Mg2Be2OTe3 in P-4m2, no. 115 / DFT-PBEsol (remark: doubtful) / mean electronic relative permittivity: 7.339 / long-wavelength refractive index (mean over directions): 2.709
Ru2LuGeSi in Fmm2, no. 42 / HISS+SOC / density of states within about 0.4 eV of the Fermi level: 0.309 states/eV per atom
ScLiC in F-43m, no. 216 / mTASK / hole mass (harmonic mean over directions): 1.008 m_e
BeMg3Se2Te2 in R3m, no. 160 / PET-OMat-S+D3(BJ) (machine-learned potential) / bulk modulus: 47 GPa